At the DFT-HSE06 level, tetragonal PbTiO3 shows a calculated minimum direct band gap of 3.61 eV.
According to DFT-r2SCAN, PbAs2O6 (P-31m) has a calculated minimum direct band gap of 3.39 eV.
According to DFT-r2SCAN, MgTeF6 (R-3) has a calculated minimum direct band gap of 4.83 eV.
At the DFT-HSE06 level, Ba5P3Cl (P63/mcm) shows a calculated minimum direct band gap of 1.08 eV.